Computed values

gaseous BMeI, name: iodo(methyl)boron by ωB97M-V//ωB97X-D3(BJ) → energy of the relaxed cation relative to the cation at the neutral geometry -1.23 eV, anion energy change on optimisation from the neutral molecule's geometry -0.62 eV
gaseous TiO(OH), name: hydroxooxotitanium by ωB97M-V//ωB97X-D3(BJ) → energy of the relaxed cation relative to the cation at the neutral geometry -0.74 eV
gaseous SnH3(CF3), name: trihydrido(trifluoromethyl)tin by ωB97M-V//ωB97X-D3(BJ) → energy of the relaxed cation relative to the cation at the neutral geometry -1.36 eV
gaseous Ni(CO)(PMe3), name: carbonyl(trimethylphosphine)nickel by ωB97M-V//ωB97X-D3(BJ) → energy of the relaxed cation relative to the cation at the neutral geometry -0.32 eV
gaseous GeMe2(tBu), name: (tert-butyl)dimethylgermanium by ωB97M-V//ωB97X-D3(BJ) → energy of the relaxed cation relative to the cation at the neutral geometry -0.94 eV, anion energy change on optimisation from the neutral molecule's geometry -0.64 eV
gaseous SO2F2, name: sulfuryl fluoride by ωB97M-V//ωB97X-D3(BJ) → energy of the relaxed cation relative to the cation at the neutral geometry -0.52 eV
gaseous TiF4(AsH3), name: (arsine)tetrafluorotitanium by ωB97M-V//ωB97X-D3(BJ) → ΔE for relaxation of the cation from the neutral geometry to a weakly bound fragment complex -1.62 eV, anion energy change on optimisation from the neutral molecule's geometry -1.04 eV
gaseous InI3, name: indium triiodide by ωB97M-V//ωB97X-D3(BJ) → energy of the relaxed cation relative to the cation at the neutral geometry -0.60 eV, anion energy change on optimisation from the neutral molecule's geometry -1.25 eV